Computed values

Task: estimate the DD-PBE0 on HSE06 geometries result for the Cd–Mn complex (CdGa–MnGa) in hexagonal GaN (charge +1, spin 1, about Cs symmetry, nucleus: Ga with 4 N at 1.92 to 2.02 Å, 3.19 Å from the atom with the most spin, mean of 2 alike).
Answer: C_Q(⁶⁹Ga) 23.4 MHz and spin density integrated over the atom's Voronoi cell 0.009 electrons

Task: estimate the DFT-PBEsol result for the band of the Al-O stretch of OH bonded to Al and In (mixed with the Al-O stretch of OH bonded to Al and Zn; one mode per cell) at the reacting site after the step O-AlCl2* + H2O → O-AlCl(OH)* + HCl (earlier: AlCl3 monomer binds at O-H and loses Cl as HCl) on amorphous InGaZnO4 slab bearing 6.9 OH per square nanometer of surface (cell area 1.2 nm²) (remark: such values missed their lab check in r2SCAN+rVV10; one small patch, and a learned potential made the glass; the product may have lower forms).
Answer: harmonic normal-mode frequency 651 1/cm

Q: What does DFT-r2SCAN give for an O atom (bonded to 1 In, 1 Ga and 2 Zn; 3.78 Å from the defect) at interstitial H (charge -1; as a hydroxyl; nearest metals Zn at 2.4 Å, Ga at 2.5 Å, Ga at 2.5 Å, Ga at 2.6 Å and Zn at 3.3 Å) in a-In–Ga–Zn–O with cation ratio In:Ga:Zn = 2:1:3 (remark: such values missed their lab check; a learned potential made the glass; metals trap two of the electrons, and in HSE06 such forms are almost never as stable as charge +1; includes a lasting rearrangement of the glass; the sign means little, as η is near 1)?
A: The electric quadrupole coupling constant C_Q of the O-17 nucleus is -2.26 MHz and the electric field gradient asymmetry parameter is 0.94.

Q: What does ωB97M-V/SMD//B3LYP-D4 give for acid hydrolysis of the Ge-Ge bond of GeH(GeH3)2-GeH3 with H3O⁺ in aqueous solution (germanium cluster model) (dissociative reaction path, 1 M etchant, 3 added explicit waters) (remark: this method missed its lab check; ωB97M-V's barriers for Ge and SiGe are far above those from measured etch rates)?
A: The gas-phase electronic energy component of the Gibbs free energy of activation at 25 °C is 118.2 kJ/mol, the implicit solvation term in ΔG‡ (25 °C) is 26.1 kJ/mol, the zero-point correction to the Gibbs free energy barrier at 25 °C is -5.0 kJ/mol, the finite-temperature enthalpy correction to the Gibbs free energy barrier (without ZPVE) at 25 °C is 0.5 kJ/mol and the entropic component of the activation free energy (−TΔS, 25 °C) is 53.2 kJ/mol.

Task: estimate the binary-encounter-Bethe (BEB) theory on G0W0 levels//ωB97X-D3(BJ) result for gaseous PdOBr (name: bromooxopalladium) (remark: not checked against measurements).
Answer: total electron-impact ionization cross section at the peak 11.2 Å² and peak position of the electron-impact ionization cross section 76 eV

Q: What does HSE06 on r2SCAN geometries give for an O atom (bonded to 1 Ga and 3 Zn at 1.87 to 2.06 Å) in a-In–Ga–Zn–O with cation ratio In:Ga:Zn = 1:1:2 (quenched, defect-free, sample ID 7) (remark: such values missed their lab check; a learned potential made the glass)?
A: The electric quadrupole coupling constant C_Q of the O-17 nucleus is -2.99 MHz.

Q: What does rev-vdW-DF2 give for Ru(CO)4 on Al-terminated RuAl(100) with 7.4 preadsorbed CO per nm² (surface cell area 1.07 nm²) (remark: an adsorbed state may be short-lived)?
A: The net adsorbate charge (Bader partitioning of the electron density) is -1.62 e, the work-function difference between the surface with and without the adsorbate is 0.74 eV and the maximum harmonic vibrational wavenumber of the adsorbate is 2002 1/cm.

Task: estimate the r2SCAN-D4/SMD//B3LYP-D4 result for Ge–Si oxidation by HO2⁻(aq) in SiGe modeled as the Ge(SiH3)(OH)2-SiH3 cluster (oxidation via a stepwise pathway, no additional explicit solvent water, etchant at 1 M) (remark: this method missed its lab check; with so few waters the separated reactants lie too high, so the etchant seems too reactive).
Answer: relative Gibbs energy of TS1 (Si-O formation, 25 °C, separated reactants taken as zero) -9.0 kJ/mol